InAl₃P₂As₂ (P1, no. 1), Sb substitutional on P (SbP) (next to 3 Al and 1 In), 1 in every 12 substituted by GGA-PBEsol -> substitution energy E_sub 0.9 eV
TiCo₃Al₂ (Cmmm, no. 65) by PET-OMat-S (machine-learned potential) -> lowest zone-center optical phonon frequency (negative if imaginary) 142.6 cm^-1
Sc₄GeTe₃ (Cmmm, no. 65), Sb substitutional on Ge (SbGe), 1 in every 4 substituted by r²SCAN -> length of lattice vector a 8.288 Å, b-axis length 11.68 Å, c-axis length 4.099 Å, mean distance between the dopant and its 6 nearest neighbours 2.902 Å, relative change in mean atomic volume 1.215 %
Pt₂GeSn (Pmmn, no. 59), neutral missing Pt atom (VPt), 32-atom simulation cell, with respect to the elemental phases by optB86b-vdW (remark: doubtful: it includes the strain energy of another functional's geometry) -> energy of formation 1.1 eV
Pd3Cu (P63/mmc), (0001) surface, 6.7 Å film by PET-MAD-S 1.6 (machine-learned potential) -> surface energy γ 1.6 J m-2
Hf₂Zr₃C₂N₃ (Cm, no. 8), neutral missing N atom (VN) (site 2 of 3), 30-atom simulation cell, with respect to the elemental phases by r²SCAN (remark: doubtful) -> energy of formation 3.7 eV
Zr₂TiNi₉ (P4/mmm, no. 123), neutral missing Zr atom (VZr), supercell of 48 atoms by r²SCAN (remark: doubtful: the average over energy may be far from the value at the Fermi level itself, and can even change the other way) -> DOS near EF (about ±0.4 eV) 0.617 states/eV per atom
ZrMnGe (Pnma), (010) surface, 7.4 Å film by GGA-PBEsol -> surface energy γ 2.2 J m-2
D022 titanium trialuminide, Pd substitutional on Al (PdAl) (site 2 of 2), 1 in every 27 substituted by HSE -> substitution energy E_sub -0.3 eV
wolframite-type scandium orthotantalate, Ir substitutional on Sc (IrSc), 1 in every 8 substituted by HSE -> theoretical largest gap near EF 3.510 eV, theoretical occupied-unoccupied gap 3.510 eV
Y₂SnC (R3̄m, no. 166), (112̄0)-oriented surface, 5.4 Å thick film by GGA-PBEsol -> surface energy γ 1.4 J m-2
Cu2HfSe3 (P21/m) by vdW-DF-C09 (remark: doubtful: it includes the strain energy of another functional's geometry) -> enthalpy of formation -0.6 eV atom⁻¹
Nb₄InGaB₂ (P6̄m2, no. 187), Cd substitutional on In (CdIn), 1 in every 4 substituted by GGA-PBEsol -> substitution energy E_sub 0.7 eV
Sr₂Zn₃O₅, slab model of the (010) surface, film thickness ~8 Å, plane indexed on the ordered lattice, Hg replacing the outermost Zn atoms by HSE -> theoretical band-gap energy 1.9 eV
InMnI₃, slab model of the (110) surface, film thickness ~8 Å, plane indexed on the ordered lattice, Br replacing the outermost I atoms by HSE12 -> theoretical band-gap energy 3.3 eV
InBiS2 (C2/m), (010) surface, 5.6 Å film by HSE -> ionization potential (IP) 5.5 eV
Ti5Si3 (I4/mcm) by BEEF-vdW -> DOS near EF (about ±0.4 eV) 1.081 states/eV per atom
LaFe₂Si (R3m, no. 160), (112̄0)-oriented surface, 7.8 Å thick film by r²SCAN -> magnetization M 1.0 μB per atom
Ti₃Ta₃GeSi₂ (P6̄2m, no. 189) by r²SCAN -> mean atomic volume 16 Å³ per atom
YNi₂Ga (R3̄m, no. 166) by r²SCAN -> theoretical band-gap energy 0.0 eV
TiPdSi (Pnma, no. 62), In substitutional on Si (InSi), 1 in every 8 substituted by SevenNet-l3i5+D3(BJ) (machine-learned potential) -> substitution energy E_sub 2.1 eV
Ru₃Ir (P6̄m2, no. 187), (112̄0)-oriented surface, 5.4 Å thick film by HSE -> theoretical band-gap energy 0.0 eV
Pd8AgZn2 (C2/m), (100) surface, 13.1 Å film by LDA -> vacuum work function 4.8 eV
Ti₂PdSi₂ (P4/mbm, no. 127), neutral missing Pd atom (VPd), 30-atom simulation cell, with respect to the elemental phases by PET-OMat-S (machine-learned potential) -> energy of formation 2.8 eV